{"compound": "orthorhombic Hf₂N", "space_group": "Pnnm", "system": "(001) slab, 4.8 Å film", "method": "LDA+SOC", "remark": "doubtful: it includes the strain energy of another functional's geometry", "surface energy [J/m2]": 2.7}
{"compound": "orthorhombic K₂TlInAu₄I₈", "space_group": "P222", "method": "GGA-PBEsol", "remark": "doubtful", "mean electron mass [m_e]": 0.72}
{"compound": "orthorhombic AgSbS₂", "space_group": "Pnma", "system": "(100) slab, 6.2 Å film", "method": "HISS", "ionization energy [eV]": 6.3}
{"compound": "ZrWO4", "space_group": "I41/amd", "method": "r2SCAN meta-GGA", "density of states within about 0.4 eV of the Fermi level [states/eV per atom]": 0.657}
{"compound": "trigonal Y₃C₂", "space_group": "P-3m1", "system": "(11-20) slab, 7.2 Å film", "method": "HSE06 hybrid DFT", "electron affinity [eV]": 2.1}
{"compound": "monoclinic In₂SnGeTe₄", "space_group": "P2/m", "system": "substitutional antimony on the germanium site (Sb(Ge)), 1 in 4", "method": "HSE06 hybrid DFT", "substitution energy [eV]": -0.1}
{"compound": "monoclinic Be₂Cd₂Zn₃S₇", "space_group": "Cm", "system": "neutral beryllium vacancy defect (Vac(Be)) (site 1 of 2), 42-atom cell", "method": "r2SCAN meta-GGA", "mean outward shift of the defect site's first shell of neighbours [Å]": 0.145, "largest shift of a host atom [Å]": 0.196}
{"compound": "orthorhombic TaNbN₂", "space_group": "Imm2", "system": "(100) slab, 8.7 Å film", "method": "DFT-LDA", "computed band gap [eV]": 0.0}
{"compound": "tetragonal Ti₆Fe₂CoIr₃", "space_group": "I4mm", "method": "r2SCAN meta-GGA", "energy of formation [eV/atom]": -0.7}
{"compound": "orthorhombic Co₂RhNiAgAl₅", "space_group": "Amm2", "method": "r2SCAN meta-GGA", "energy of formation [eV/atom]": -0.5}
{"compound": "triclinic Ca₅Pt₂", "space_group": "P-1", "system": "substitutional yttrium on the calcium site (Y(Ca)) (10-fold site), 1 in 20", "method": "r2SCAN meta-GGA", "lattice constant a [Å]": 6.672, "lattice constant b [Å]": 7.619, "lattice constant c [Å]": 8.676, "mean distance from the doped site to its 2 nearest neighbours [Å]": 2.797, "change in volume per atom [%]": -0.168}
{"compound": "rhombohedral TiRuO₃", "space_group": "R-3", "system": "neutral titanium vacancy defect (Vac(Ti)), 40-atom cell, from the pure elements", "method": "OFR2", "remark": "doubtful: it includes the strain energy of another functional's geometry", "defect formation energy [eV]": 4.8}
{"compound": "Ag2ZnGeS4", "space_group": "Pmn21", "method": "PET-OMAD-S (machine-learned potential)", "bulk modulus [GPa]": 66}
{"compound": "monoclinic Cs₄Sb₂O₅", "space_group": "Cm", "method": "HSE06 hybrid DFT", "computed band gap [eV]": 3.8}
{"compound": "tetragonal double perovskite Sr₂ZnWO₆", "system": "(100) slab, 5.5 Å film", "method": "HSE12s", "electron affinity [eV]": 1.4}
{"compound": "orthorhombic FeSeO₄", "space_group": "Pmn2₁", "system": "(100) slab, 11.9 Å film", "method": "HSE06 hybrid DFT", "remark": "not the ground state", "ionization energy [eV]": 7.2}